compound  space group  system  method  remark  result
MnTe  -  (110) film, around 10 Å in thickness  GGA-PBEsol  not the ground state  density of states within about 0.2 eV of the Fermi level 0.775 states/eV per atom; spin polarisation near the Fermi level -32.87 %; largest spin moment on one atom 3.973 μB
Ga2Zr3  P4/mbm  (100) facet, 3.6 Å thick film  GGA-PBEsol  -  work function 3.88 eV
CaSb2Zn2  P-3m1  Sn_Sb center, 1/12 substitution  GGA-PBEsol  -  lattice constant a 4.404 Å; lattice constant c 7.369 Å; mean distance from the doped site to its 4 nearest neighbours 2.645 Å; change in volume per atom -0.315 %
MoReSe4  Cm  -  PBE+D3(BJ)  -  lattice constant a 12.90 Å; lattice constant b 3.228 Å; lattice constant c 5.676 Å; density 8.498 g/cm³; mean distance to the nearest neighbour 2.510 Å; β of the conventional cell 98.74 °
HfSe2Te2Ti  -  sheet  GGA-PBE  -  mean distance to the nearest neighbour 2.680 Å; height between the outermost atoms 3.720 Å; lattice constant a 3.734 Å; lattice constant b 6.510 Å; mean distance from Se to its 3 nearest neighbours 2.618 Å; mean distance from Te to its 3 nearest neighbours 2.853 Å
TiTaNbMo3  Cmm2  (010) surface, 6.8 Å film  r²SCAN+rVV10  doubtful: it includes the strain energy of another functional's geometry  surface energy 2.85 J/m2
Ga2SeTe  -  Sb_Te center in a sheet, 25% Sb-doped, at an in-plane biaxial strain of +0.5%  GGA-PBE  -  height between the outermost atoms 5.196 Å; mean distance from the doped site to its 3 nearest neighbours 2.710 Å; change in area per atom 0.000 %
PtCu4  Immm  (001) surface, 6.6 Å film  LDA  -  work function 4.46 eV